Simulation summary

When NaCaScF$_6$ (space group P3) is calculated with HSE06+BSE, the electron–hole binding energy of the lowest direct excitonic state is 2.333 eV, the E$_{opt}$ (first bright exciton) is 6.921 eV and the BSE refractive index at 589 nm is 1.631. We ran HSE06+BSE on Li$_5$HCl$_4$ (space group I4/mmm) (uniaxial strain ∥ [110]: +2%, transverse dimensions constant) and found that its electron–hole binding energy of the lowest direct excitonic state is 1.150 eV, its E$_{opt}$ (first bright exciton) is 4.677 eV and its BSE refractive index at 589 nm is 1.904.